[r2SCAN+SOC] ordered FrRb2I0.5Br2.5 (C2/m, No. 12) (remark: doubtful: it includes the strain energy of another functional's geometry): enthalpy of mixing ΔH_mix from the P-3m1 end members FrRb2Br3 and FrRb2I3 = 3.604 meV atom⁻¹